DFT results

## BaSc2Te4 (Pnma), interstitial Sc
DD-RSH-CAM results
remark: further charges may be stable
transition level ε(3+/2+) measured from the VBM: 0.45 eV
transition level ε(3+/2+) measured down from the CBM: 0.70 eV
transition level ε(2+/1+) measured from the VBM: 1.11 eV
transition level ε(2+/1+) measured down from the CBM: 0.05 eV

## tetragonal ordered Ga0.75Al0.25P (I-42m, No. 121), Mg_{Ga}, Wyckoff position 4d (0, 0.5, 0.25)
hybrid DFT (HSE06) results
transition level ε(0/1−) measured from the VBM: 0.07 eV
transition level ε(0/1−) measured down from the CBM: 2.22 eV

## chalcopyrite ZnSiAs2 (I-42d, No. 122), V_{As}
hybrid DFT (HSE06) results
transition level ε(1+/0) measured from the VBM: 0.56 eV
transition level ε(1+/0) measured down from the CBM: 1.20 eV
transition level ε(0/1−) measured from the VBM: 0.60 eV
transition level ε(0/1−) measured down from the CBM: 1.17 eV
transition level ε(1−/2−) measured from the VBM: 1.56 eV
transition level ε(1−/2−) measured down from the CBM: 0.20 eV

## orthorhombic Al2O3 (Pbcn, No. 60), V_{O}, Wyck. 4c, x/a = 0, y/b = 0.95, z/c = 0.25
DD-RSH-CAM results
remark: further charges may be stable
transition level ε(2+/1+) measured from the VBM: 5.45 eV
transition level ε(2+/1+) measured down from the CBM: 3.87 eV
transition level ε(1+/0) measured from the VBM: 5.62 eV
transition level ε(1+/0) measured down from the CBM: 3.71 eV